compound & space group & system & method & remark & surface energy σ [J m⁻²] \\
\hline
(01-15) Ti4Mo3Co surface & R-3m & - & DFT (r2SCAN) & - & 2.4 \\
(010) LiZn2GaO4 surface & Pmn21 & - & DFT (r2SCAN) & - & 1.1 \\
IrPd2Sb2Te & Pnma & (011) surface & DFT (r2SCAN) & - & 0.7 \\
(001) CuZn26O27 surface & I4/mmm & - & DFT (r2SCAN) & - & 0.8 \\
Sc3TaN4 & Cmmm & (010) surface & r2SCAN+rVV10 & - & 1.8 \\
(0001) V4Pt2C3 surface & P-3m1 & - & DFT (r2SCAN) & - & 1.3 \\
Li3Ni2ZnAs3 & Amm2 & (100) surface, no spin & r2SCAN+rVV10 & - & 0.9 \\
RhPtP & F-43m & (111) surface & DFT (r2SCAN) & - & 1.0 \\
(111) Zr2TiMoSi2 surface & P-4m2 & - & DFT (r2SCAN) & - & 2.2 \\
V5W3Re10Al2 & I4/mmm & (114) surface & DFT (r2SCAN) & - & 3.7 \\
(101) Hf3Au4Sn4 surface & Pmn21 & - & DFT (r2SCAN) & - & 1.1 \\
(221) Be10Ge3Te16 surface & P-43n & - & r2SCAN+rVV10 & may be polar & 0.7 \\